We ran HSE06 on cubic Laves phase NbCr2 (-1.6% uniaxial strain along [001]) and found that its DOS within ~0.2 eV of E_F is 0.572 states/eV per atom, its strain energy E_s is 0.757 meV/atom and its uniaxial stress (tension positive) is -0.233 GPa.

We ran HSE06 on Mg2Ga [P4/nmm] (on the lattice of Mg2Si) and found that its DOS within ~0.2 eV of E_F is 0.341 states/eV per atom.

When Zr3TiIn2C2 [P3m1] is calculated with HSE06, the DOS within ~0.2 eV of E_F is 0.219 states/eV per atom.

We ran r2SCAN on BaPtCuZn [R3m] and found that its DOS within ~0.2 eV of E_F is 0.405 states/eV per atom, its directionally averaged bare plasma frequency is 4.104 eV, its in-plane Drude plasma frequency is 4.756 eV, its Drude plasma energy ħω_p along the c axis is 2.300 eV, its ρ × λ (directional average) is 20.24 10⁻¹⁶ Ω m² and its ρλ perpendicular to the c-axis is 16.25 10⁻¹⁶ Ω m².

We ran HSE06 on MgMoAu2 [P4/mmm] (on the lattice of MgMoIr2) and found that its DOS within ~0.2 eV of E_F is 0.337 states/eV per atom and its Fermi velocity averaged over the Fermi surface is 7.120 10⁵ m/s.

When WMo2 [Cmmm] is calculated with AM05, the DOS within ~0.2 eV of E_F is 0.552 states/eV per atom.

We ran TM on NiCuIn [Imma] (on the lattice of NiAuIn) and found that its DOS within ~0.2 eV of E_F is 0.460 states/eV per atom and its largest atomic spin magnetic moment is 0.000 μ_B.

We ran r2SCAN+D3(BJ) on ZrSnS2Te2 [P3m1] and found that its DOS within ~0.2 eV of E_F is 0.162 states/eV per atom.

When CaZn3Al [I4mm] (at 2 GPa) is calculated with LDA, the DOS within ~0.2 eV of E_F is 0.410 states/eV per atom.

When Sc2AsS [P63/mmc] is calculated with r2SCAN, the DOS within ~0.2 eV of E_F is 0.453 states/eV per atom.

We ran LDA on PtGa [P63/mmc] and found that its DOS within ~0.2 eV of E_F is 0.234 states/eV per atom.

We ran r2SCAN-L on Sc2RhAu [P4/mmm] and found that its DOS within ~0.2 eV of E_F is 0.707 states/eV per atom and its Fermi velocity averaged over the Fermi surface is 4.719 10⁵ m/s.

We ran PBEsol on InGa2AlN2As2 [Pm] (at 6 GPa) and found that its DOS within ~0.2 eV of E_F is 0.171 states/eV per atom.

We ran PBEsol on YNiCuZn [R3m] and found that its DOS within ~0.2 eV of E_F is 0.564 states/eV per atom, its Fermi velocity averaged over the Fermi surface is 5.155 10⁵ m/s, its shear modulus (VRH average) is 39.46 GPa, its Hill Young's modulus E_H is 103.8 GPa, its elastic constant C11 is 182.5 GPa and its elastic constant C12 is 84.17 GPa.

We ran HSE06 on HfTiNbAu [P4mm] and found that its DOS within ~0.2 eV of E_F is 0.763 states/eV per atom and its Fermi velocity averaged over the Fermi surface is 4.747 10⁵ m/s.

We ran vdW-DF2 on LaScRh [P4/nmm] (remark: doubtful: it relaxed to a cell whose proportions differ from the given one's by over 8%) and found that its DOS within ~0.2 eV of E_F is 1.464 states/eV per atom.